Calculated properties

| Compound | Case | Theory | Remark | Result |
|---|---|---|---|---|
| amorphous Ga-Zn oxide (Ga:Zn = 1:1) | Ga atom (with a share of the trapped electrons; neighbours O at 1.88, 1.90 and 1.91 Å; nearest metal Ga at 2.41 Å; 4.21 Å from the defect) at interstitial H (charge -1; as a hydroxyl; nearest metals Zn at 2.2 Å, Zn at 2.5 Å, Ga at 2.7 Å, Ga at 2.8 Å and Ga at 3.0 Å) | HSE06 on r2SCAN geometries | such values missed their lab check; a learned potential made the glass; metals trap two of the electrons | ⁷¹Ga NMR quadrupolar coupling parameter C_Q -24.3 MHz; quadrupolar asymmetry parameter η_Q 0.28 |
| amorphous indium gallium zinc oxide with an atomic ratio of In:Ga:Zn = 2:3:1 | Ga atom (bonded to 4 O at 1.81 to 1.87 Å) (the 2nd highest in coupling of 3 such), defect-free, quenched sample 7 | DFT (r2SCAN) | such values missed their lab check; a learned potential made the glass | ⁷¹Ga NMR quadrupolar coupling parameter C_Q -5.9 MHz; quadrupolar asymmetry parameter η_Q 0.72 |
| a-InGaO (In:Ga = 1:5) | Ga atom (bonded to 4 O; 3.79 Å from the defect) at an O vacancy holding one H (charge -1; as H on metal; the missing O was bonded to 1 In and 2 Ga; nearest metals Ga at 1.6 Å, In at 1.7 Å, Ga at 2.2 Å, Ga at 3.3 Å and In at 3.4 Å) | LAK on r2SCAN geometries | such values missed their lab check; a learned potential made the glass; metals trap two of the electrons, and in HSE06 such forms are almost never as stable as charge +1; includes a lasting rearrangement of the glass | ⁷¹Ga NMR quadrupolar coupling parameter C_Q -14.9 MHz |
| amorphous Ga2O3 | Ga atom (bonded to 5 O; 3.82 Å from the defect) at interstitial H (charge -1; as a hydroxyl; nearest metals Ga at 2.4 Å, Ga at 2.4 Å, Ga at 2.5 Å, Ga at 3.0 Å and Ga at 3.2 Å) | HSE06 on r2SCAN geometries | such values missed their lab check; a learned potential made the glass; metals trap two of the electrons | ⁷¹Ga NMR quadrupolar coupling parameter C_Q 22.4 MHz |
| amorphous In-Ga oxide (In:Ga = 1:2) | Ga atom (bonded to 4 O; to 5 O without the defect; 2.28 Å from the defect) at an O vacancy holding two H (charge +2; as one H on metal and a hydroxyl; the missing O was bonded to 3 Ga; nearest metals Ga at 1.8 Å, Ga at 2.3 Å, Ga at 2.7 Å, Ga at 3.0 Å and Ga at 3.0 Å) | HSE06 on r2SCAN geometries | such values missed their lab check; a learned potential made the glass | ⁷¹Ga NMR quadrupolar coupling parameter C_Q 25.5 MHz |
| amorphous Ga-Zn oxide (Ga:Zn = 2:1) | Ga atom (bonded to 4 O; 3.16 Å from the defect) at interstitial H (charge -1; as H on metal; nearest metals Zn at 1.7 Å, Ga at 1.7 Å, Ga at 3.2 Å, Ga at 3.3 Å and Ga at 3.4 Å) | HSE06 on r2SCAN geometries | such values missed their lab check; a learned potential made the glass; usually not the lowest form at this charge; includes a lasting rearrangement of the glass | ⁷¹Ga NMR quadrupolar coupling parameter C_Q -12.0 MHz |
| a-InGaO (In:Ga = 2:1) | Ga atom (bonded to 5 O at 1.84 to 2.16 Å), defect-free, quenched sample 3 | HSE06 on r2SCAN geometries | such values missed their lab check; a learned potential made the glass | ⁷¹Ga NMR quadrupolar coupling parameter C_Q -27.5 MHz |
| a-InGaO (In:Ga = 1:1) | Ga atom (neighbours O at 1.81, 1.83, 1.84 and 1.89 Å; nearest metal In at 2.97 Å; 2.3 Å from the defect) at an O vacancy (charge +2; the missing O was bonded to 1 In and 2 Ga; nearest metals Ga at 2.2 Å, Ga at 2.3 Å, In at 2.5 Å, Ga at 2.8 Å and Ga at 3.6 Å) | HSE06 on r2SCAN geometries | such values missed their lab check; a learned potential made the glass | ⁷¹Ga NMR quadrupolar coupling parameter C_Q -21.8 MHz; quadrupolar asymmetry parameter η_Q 0.81 |
| a-GaZnO (Ga:Zn = 5:1) | Ga atom (bonded to 4 O at 1.81 to 1.85 Å) (the highest in coupling of 3 such), defect-free, quenched sample 6 | HSE06 on r2SCAN geometries | such values missed their lab check; a learned potential made the glass; the sign means little, as η is near 1 | ⁷¹Ga NMR quadrupolar coupling parameter C_Q 14.6 MHz |
| amorphous indium gallium zinc oxide with an atomic ratio of In:Ga:Zn = 1:1:2 | Ga atom (bonded to 4 O at 1.81 to 1.90 Å), defect-free, quenched sample 8 | DFT (r2SCAN) | such values missed their lab check; a learned potential made the glass | ⁷¹Ga NMR quadrupolar coupling parameter C_Q -19.1 MHz; quadrupolar asymmetry parameter η_Q 0.89 |
| InGaZnO4 (amorphous) | Ga atom (bonded to 4 O; 2.98 Å from the defect) at an O vacancy holding one H (charge -1; as H on metal; the missing O was bonded to 2 In and 2 Zn; nearest metals Zn at 1.8 Å, Zn at 2.0 Å, In at 2.1 Å, In at 2.6 Å and Zn at 3.8 Å) | LAK on r2SCAN geometries | such values missed their lab check; a learned potential made the glass; it may ionize in a larger cell; metals trap two of the electrons, and in HSE06 such forms are almost never as stable as charge +1 | ⁷¹Ga NMR quadrupolar coupling parameter C_Q -20.4 MHz |
| amorphous indium gallium zinc oxide with an atomic ratio of In:Ga:Zn = 5:1:6 | Ga atom (bonded to 4 O; 2.95 Å from the defect) at interstitial H (charge -1; as a hydroxyl; nearest metals Zn at 2.3 Å, Zn at 2.4 Å, Zn at 2.5 Å, In at 2.9 Å and Zn at 2.9 Å) | HSE06 on r2SCAN geometries | such values missed their lab check; a learned potential made the glass; it may ionize in a larger cell; metals trap two of the electrons, and in HSE06 such forms are almost never as stable as charge +1; includes a lasting rearrangement of the glass | ⁷¹Ga NMR quadrupolar coupling parameter C_Q -9.1 MHz |